| compound | space group | theory | calculated energy band gap [eV] |
|---|---|---|---|
| Cu8TlAl27As18Se18 | P-4m2 | HSEsol | 1.15 |